Calculated properties

| crystal | case | functional | remark | shortest bond length Al-Al [Å] | longest bond length Al-Al [Å] | bond length Al-Cl (to the adsorbate) [Å] |
|---|---|---|---|---|---|---|
| pristine aluminum (111) substrate | surface Al atom (bonded to 6 Al, and to Cl of the adsorbate; 0.4 Å above the adsorbate-free surface's top heavy atom) beside reacted SiHCl3 (split into Cl2HSi (on Al) and Cl (on Al)), adsorbed at an areal density of 0.91/nm² | r2SCAN+rVV10 | other products may be lower | 2.83 | 2.88 | 2.20 |